Computed values

compound, case, functional, remark, "Eb vs. free F atom (EF = Ec of GaN, > 0 if bound) [eV]"
"dangling bond on a Ga atom bonded to three N, with F added, near the interface of Si3N4 on the polar orientations of GaN", "0.6 Å from the Si3N4/Ga-face GaN(0001) interface (interface 1), on the GaN side", r2SCAN meta-GGA, "one site in one model; the defect moves or rebonds away from this site; the site was built around H, so may be tight; a lower structure may be missing; the passivant also bonds to other atoms; not checked against measurements", 5.60